Q: What does rev-vdW-DF2 give for the reaction RhCp(CO)2* + H* → Rh(CO)2* + CpH* on Rh(100) (remark: the saddle is only one stage's, and another may be higher; DFT didn't follow the whole path)?
A: The Rh-C distance in the transition state (breaking bond) is 2.18 Å, the C-H distance in the transition state (forming bond) is 1.62 Å, the magnitude of the transition state's imaginary frequency (rigid slab) is 860 cm-1, the net Bader charge on the adsorbate in the transition state is -0.57 e and the zero-point correction to the forward barrier is -0.01 eV.